First-principles data

| crystal | symmetry | theory | result |
|---|---|---|---|
| orthorhombic LiBa3Ta2O5(BO3)2F | Amm2, No. 38 | DFT-r2SCAN | enthalpy of formation -3.14 eV/atom |
| rhombohedral BeGa2O4 | R-3, No. 148 | DFT-r2SCAN | atomic volume 11.2 Å3/atom |
| orthorhombic Sr3Ti3O8 | Pmma, No. 51 | r²SCAN+DMFT at 600 K with no U on the anions, paramagnetic, from the conductivity under 0.5 eV | ħω_p (DMFT, σ(ω) integrated from 0 to 0.5 eV) 2.59 eV |
| rhombohedral Cr3SnS8 | R-3m, No. 166 | DFT-r2SCAN | ⟨ε_2^inter⟩ (λ = 800–2500 nm) 11.0; average C_abs/V of a small sphere in water (λ = 700–1350 nm) 10.3 μm² per μm³; average C_abs/V of a small sphere in water (λ = 400–700 nm) 9.7 μm² per μm³ |